Calculated properties

| crystal | theory | remark | result |
|---|---|---|---|
| an O vacancy in amorphous In-Nb oxide (In:Nb = 5:1) | DD-PBE0 | a learned potential made the glass; not checked against measurements; only 5 of 12 sites gave a value; in r2SCAN it would probably ionise first at most sites; a larger cell would probably lower r2SCAN's barrier at most sites | inter-site standard deviation of the lowest single-step vacancy migration energy, charge 0 0.34 eV |
| O vacancy occupied by two H in amorphous In-Ga-Zn oxide with In:Ga:Zn = 3:1:2 | r²SCAN | a learned potential made the glass; not checked against measurements | site-to-site standard deviation of the lowest H hopping barrier, metal-to-metal hops, q = 0 0.30 eV |